formula  symmetry  case  functional  remark  result
amorphous Si2N2O (1.7 NH2/nm², 3.4 OH/nm², 3.4 NH/nm²)  -  tricarbonyl(trimethylenemethane)ruthenium adsorbed on a full inhibitor layer of (dimethylamino)trimethylsilane (bound by SiMe3(NMe2) + H* → SiC3H9* + C2H7N; 2.5 per nm²), less one molecule per cell,, 1.18 nm² surface unit cell  r2SCAN+rVV10  not checked against measurements; one patch of a glass that a learned potential made; the slab has a lower form  adsorption energy for molecular (undissociated) adsorption, negative if favourable -0.63 eV
cubic Mo  Im-3m  P_i defect, ground-state configuration, P adjacent to 6 Mo, P2 gas as the P reservoir  r2SCAN+rVV10 on rescaled r2SCAN geometries  not checked against measurements  dissolution energy neglecting zero-point vibrations 2.85 eV; heat of solution with the ZPE correction calculated in r2SCAN 2.91 eV
otherwise H-terminated Si(110)  -  band of the antisymmetric stretch of H bonded to two Si (one mode per cell) at the reacting site after the step Si2H5* → SiH* + SiH4(g) (at two bonded surface atoms (Si-Si2H5 and Si-H)), 1.3 nm² supercell  PBEsol  not checked against measurements; the product may have lower forms  absolute IR intensity A per cell (E-field perpendicular to the surface) 6.2 km/mol
HF adsorbed on amorphous Al2O3 with 7.2 F per nm²  -  coverage 0.90 per nm², intact  r2SCAN+rVV10  one small patch, and a learned potential made the glass; the surface is metastable, as it has a lower form; at best metastable, as a reacted form is lower in r2SCAN+rVV10; a bond of the surface opens  surface deformation energy 0.94 eV; adsorbate preparation energy 0.25 eV; adsorbate-surface interaction energy E_int at the adsorbed geometry -2.19 eV; nonlocal correlation contribution to the adsorption energy (dispersion) -0.07 eV; ΔE_ZPE on adsorption 0.07 eV; highest harmonic vibrational frequency of the adsorbate 2259 cm⁻¹
tetragonal Ta2CrB2  P4/mbm  cell and coordinates from the r²SCAN meta-GGA  HSE06  -  ballistic-limit conductance per cross-sectional area, current crossing the (001) plane 0.217 ×10¹⁵ S/m²; ballistic-limit conductance per cross-sectional area, current crossing the (100) plane 0.244 ×10¹⁵ S/m²; ballistic-limit conductance per cross-sectional area, current crossing the (110) plane 0.241 ×10¹⁵ S/m²; ballistic-limit conductance per cross-sectional area, current crossing the (101) plane 0.233 ×10¹⁵ S/m²; ballistic-limit conductance per cross-sectional area, current crossing the (111) plane 0.240 ×10¹⁵ S/m²
polar Pca2₁ ZrO2 containing In on 6.25% of cation sites together with compensating O-site vacancies on 1.56% of O sites  -  (001) film, 0% biaxial strain, Zr30In2O63 SQS cell, single domain, axis 1 = long axis, axis 3 ∥ P (fluorite reference)  PBEsol  not checked against measurements  elastic stiffness constant C11 348 GPa; elastic stiffness constant C22 365 GPa; elastic stiffness constant C33 365 GPa; elastic stiffness constant C23 127 GPa; elastic stiffness constant C13 113 GPa; elastic stiffness constant C12 143 GPa
hexagonal CdSe  P6_3mc  intrinsic I_1 fault on the (0001) plane, spacing between periodic images d = 53 Å  HSE06 on r2SCAN geometries  -  computed narrowing of the energy gap E_g 0.006 eV; VBM shift relative to the perfect crystal 0.001 eV; E_CBM − E_CBM(perfect crystal) -0.005 eV; computed energy gap E_g of the pristine crystal (no fault) 1.547 eV
a-InGaZnO4 (6.9 OH/nm²)  -  surface Ga atom (bonded to 3 O, and to Cl of the adsorbate; 1.1 Å below the adsorbate-free surface's top heavy atom) beside reacted MoO2Cl2 (split into ClMoO2 (on O) and Cl (on Ga)), θ = 0.86 nm⁻²  PBEsol ΔSCF on r2SCAN+rVV10 geometries  its lab check passed, but had no case like this; one small patch, and a learned potential made the glass; the surface is metastable, as it has a lower form; other products may be lower  Ga 2p3/2 CLS relative to the substrate component 0.78 eV
the gas-phase dissociative ionization e⁻ + LaMe2(OH) → LaMe(OH)⁺ + CH3 + 2 e⁻  -  -  PBE0-D3(BJ)//ωB97X-D3(BJ)  not checked against measurements  reaction threshold energy from thermochemistry at 0 K 7.64 eV
Hf0.5Zr0.5O2 in the tetragonal P42/nmc structure with Ba replacing 3.12% of the cations, charge-balanced by vacancies on 1.56% of the O sites  -  epitaxially strained to the (001) plane of the polar phase at -3% biaxial strain, in its own lowest-energy orientation, single Zr16Hf15BaO63 SQS  LDA  not checked against measurements; the tetragonal cell is distorted, and is tetragonal only on average  computed VBM–CBM gap (counting any defect levels) 3.90 eV
methylated a-SiO2 representing SiOCH, with surface densities of 2.8 nm⁻² for Si-CH3 and 1.4 nm⁻² for OH  -  reaction [CH2O3S]H* + RuO4 → [CH2O3S]ORuO2(OH)* at a full inhibitor layer of methanesulfonic acid (bound by MeSO3H + OH* → CH3SO3* + H2O; 0.7 per nm²), 10 Pa gas pressure, 1.45 nm² cell  transition-state theory on ωB97M-V//r2SCAN+rVV10  not checked against measurements; an unconfirmed saddle; its electronic state is in doubt; one patch of a glass that a learned potential made; the slab may have a lower form; with estimated vibrations  log10 of the first-order rate constant for reaction of the adsorbed species, in s⁻¹, at 250 °C -3.3
MnP-type RhSi  -  (111)-oriented single crystal, current direction [1-10], completely diffuse boundary scattering at the surfaces  r2SCAN + a Boltzmann size-effect model  not checked against measurements; its bulk resistivity comes from a calculation that missed its lab check  electrical resistivity as a 5 nm thin film at 295 K 327 uOhm cm; electrical resistivity as a 10 nm thin film at 295 K 260 uOhm cm; electrical resistivity as a 20 nm thin film at 295 K 225 uOhm cm
amorphous organosilicate dielectric (SiCOH) with a CH2 bridge fraction of 0.25 (model composition Si32C16O48H32)  -  reaction Si-C + NH3 → Si-NH2 + H-C of one molecule with one Si-C bond, at the bond with the most stable TS found  r2SCAN+rVV10  barely checked against measurements; the glass is a bond-switching model; probably about 0.2 eV too low, to judge by coupled cluster on molecules  barrier to reaction from the molecule's energetically most favourable state beside the bond 0.75 eV
bromellite (BeO)  -  V_O–H_i, lowest-energy configuration for each charge state  DD-r2SCAN  not checked against measurements  (-3/-1) level relative to the valence band maximum 9.83 eV; pressure coefficient of the (-1/-3) transition level relative to the valence band maximum 38 meV/GPa; ∂(E_CBM − ε(-1/-3))/∂P 13 meV/GPa
interstitial N at the Σ3 (111)[1-10] symmetric tilt grain boundary in CsCl-type RuAl  -  6.49 solute atoms per nm²  r2SCAN + Landauer transport  this method missed its lab check on pure metals' clean boundaries; the solute hardly binds there; the solute's site lies off the boundary plane; the functionals differ widely on the added resistance; may not be converged  Δγ_GB (specific resistance change from the clean GB) 0.27 fΩ m²; RA product 1.78 fΩ m²; mean electron reflection probability 71.1 %; Landauer conductance divided by cross-sectional area 0.4005 ×10¹⁵ S/m²
GaN  -  Sb_Ga defect, charge state 0, 1×10²⁰ defects per cm³  r2SCAN + T-matrix and Boltzmann transport  this method missed its lab check  avg. phonon-defect relaxation rate 1/τ_def (f = 1 THz) 0.30 ns⁻¹; avg. phonon-defect relaxation rate 1/τ_def (f = 1.5 THz) 2.5 ns⁻¹; avg. phonon-defect relaxation rate 1/τ_def (f = 2 THz) 20 ns⁻¹; avg. phonon-defect relaxation rate 1/τ_def (f = 3 THz) 140 ns⁻¹; avg. phonon-defect relaxation rate 1/τ_def (f = 4 THz) 77 ns⁻¹; avg. phonon-defect relaxation rate 1/τ_def (f = 6 THz) 66 ns⁻¹
Sc/Ta co-substituted Pca2₁ Hf0.5Zr0.5O2 (Sc on 12.5% of cation sites, Ta on 12.5% of cation sites)  -  σ = 0, one Hf12Zr12Sc4Ta4O64 SQS supercell, coherent polarization reversal with polar/spacer layer exchange  r2SCAN  not checked against measurements; another path to the same state is lower  polarization switching barrier 51.8 meV per formula unit
hydroxylated bixbyite In2O3(111), with 3.4 bridging OH per nm²  -  band of the antisymmetric Mo-O stretch of O bonded to In and Mo (2 modes per cell) at the reacting site after the step O-H* + MoO2Cl2 → O-MoO2Cl* + HCl, 1.8 nm² cell  rev-vdW-DF2  the product may have lower forms  average length of the stretching bonds 1.743 Å
gaseous GaMe3(OMe2)  -  -  PBE0-D3(BJ)  -  μ 3.37 D; HOMO energy level -6.85 eV; computed H-L gap 6.50 eV; zero-point vibrational energy (ZPVE) 496.1 kJ/mol; standard molar entropy at 298 K 472 J/(mol K); calculated harmonic wavenumber of the strongest IR absorption band 736 cm⁻¹
two-atom system of uncharged Al and Kr in free space  -  best candidate found for the electronic ground state  scalar-relativistic r2SCAN  -  energy gap between the two lowest electronic configurations found at 0.25 Å 0.24 eV; energy gap between the two lowest electronic configurations found at 0.3 Å 0.59 eV; energy gap between the two lowest electronic configurations found at 0.35 Å 0.37 eV; energy gap between the two lowest electronic configurations found at 0.4 Å 0.84 eV; energy gap between the two lowest electronic configurations found at 0.45 Å 0.34 eV; energy gap between the two lowest electronic configurations found at 0.5 Å 0.21 eV
process e⁻ + MnCl(CO) → MnCl⁻ + CO (DEA, gas phase)  -  -  ωB97M-V//ωB97X-D3(BJ)  not checked against measurements  reaction threshold energy from thermochemistry at 0 K -0.95 eV
Pb2ZrTiO6  R3m  F on O's site, on the 9b site with 1 Ti + 1 Zr neighbours at a mean 2.05 Å  r2SCAN  -  Bader charge of the F atom in charge state +1 -0.83 e
Ru(tmm)(CO)3 adsorbed on Ru(0001) precovered with 3.1 tmm per nm²  -  1.59 nm² cell, tmm: trimethylenemethane  rev-vdW-DF2  this method missed its lab check on clean surfaces  adsorption energy, with more negative values meaning stronger binding -0.47 eV
L12 LaSn3  Pm-3m  -  RPBE  not checked against measurements; the lattice has imaginary phonons at 295 K in one or more functionals  ballistic-limit conductance per cross-sectional area, current crossing the (001) plane 0.760 ×10¹⁵ S/m²; ballistic-limit conductance per cross-sectional area, current crossing the (110) plane 0.743 ×10¹⁵ S/m²; ballistic-limit conductance per cross-sectional area, current crossing the (111) plane 0.739 ×10¹⁵ S/m²; mean ballistic G/A, averaged over all planes 0.752 ×10¹⁵ S/m²